First-principles data

Within DFT (r2SCAN), BaAuGe in P6̄m2, No. 187 is found to have a room-temperature resistivity of 67.5 μΩ cm.
SrRu₂P₂ in I4/mmm, No. 139 was studied in DFT (r2SCAN), where its room-temperature resistivity equals 23.1 μΩ cm.
Within DFT (PBEsol), ScTi2N3 in Immm is found to have a room-temperature resistivity of 15.9 μΩ cm.
Within DFT (r2SCAN), Ti5Sn3Se in P63/mcm is found to have a room-temperature resistivity of 68.4 μΩ cm.
Within DFT (r2SCAN), Mg₂HgIn in P4/mmm, No. 123 is found to have a room-temperature resistivity of 6.1 μΩ cm.
Ti₂TcH₂ in I4/mmm, No. 139 was studied in DFT (r2SCAN), where its room-temperature resistivity equals 15.0 μΩ cm.
LiPtH2 in R-3m was studied in DFT (r2SCAN), where its room-temperature resistivity equals 4.5 μΩ cm.
YIr2Ge2 in I4/mmm was studied in DFT (PBEsol), where its room-temperature resistivity equals 26.4 μΩ cm.
Within DFT (PBEsol), HfTiInN in P3̄m1, No. 164 is found to have a room-temperature resistivity of 30.9 μΩ cm.
Mg₃ZrN₂ in P3̄m1, No. 164 was studied in DFT (r2SCAN), where its room-temperature resistivity equals 11.8 μΩ cm.
LaIrP in I4₁md, No. 109 was studied in DFT (r2SCAN), where its room-temperature resistivity equals 99.7 μΩ cm.
ThCoAl in P6̄2m, No. 189 was studied in DFT (r2SCAN), where its room-temperature resistivity equals 51.0 μΩ cm.
Hf3Te2 in I4/mmm was studied in DFT (PBEsol), where its room-temperature resistivity equals 60.7 μΩ cm.
ThCo₂B₂C in I4/mmm, No. 139 was studied in DFT (PBEsol), where its room-temperature resistivity equals 20.6 μΩ cm.
La₄SiTe₃ in I4/mmm, No. 139 was studied in DFT (r2SCAN), where its room-temperature resistivity equals 29.4 μΩ cm.
HfTi2Os3 in P4/mmm was studied in DFT (r2SCAN), where its room-temperature resistivity equals 4.8 μΩ cm.